Simulation summary

diamond cubic silicon (space group Fd3̄m), aluminum–carbon defect pair (Al_Si–Cᵢ), net charge -1 e by r2SCAN (remark: such values missed their lab check; one k-point can split like atoms by about 0.3 eV; the frozen core may make Si's shifts 10 to 20% too large) => initial-state Si 2p BE shift vs. the perfect crystal (avg. of 3 atoms, 4.0 Å from defect center) -0.43 eV, initial-state Si 2p BE shift vs. the perfect crystal (avg. of 2 atoms, 4.4 Å from defect center) -0.25 eV, initial-state Si 2p BE shift vs. the perfect crystal (avg. of 2 atoms, 4.7 Å from defect center) -0.46 eV